Simulation summary

crystal, space group, system, method, substitutional energy [eV]
tetragonal Ag₃CrS₄, "I4̄2m, #121", "Br on the S site, substituted fraction x = 1/16", PET-OMat-S (machine-learned potential), -0.37
hexagonal Nb₃AsTe₃, "P6₃/m, #176", "Se on the Te site, substituted fraction x = 1/18", PET-OMAD-S (machine-learned potential), -0.75
monoclinic Y₄CSeS₂, "P2/m, #10", "B on the S site (site 2 of 2), substituted fraction x = 1/8", DFT-PBEsol, 5.06
trigonal ordered WSSe₀.₅Te₀.₅, "P3m1, #156", "Bi on the Te site (site 2 of 2), substituted fraction x = 1/6", rVV10, 1.03